Simulation summary

With r2SCAN+rVV10, we obtain for Cl₆FrH (C2/m) a density of states effective mass of holes of 14 m_e, a hole effective density of states (Nv) at room temperature of 1.3e+21 cm^-3 and a VB1–VB2 splitting of 0.00 eV. With r2SCAN+rVV10, we obtain for HoNO₄ (Pcca) a density of states effective mass of holes of 10 m_e, a hole effective density of states (Nv) at room temperature of 8e+20 cm^-3 and a VB1–VB2 splitting of 0.00 eV.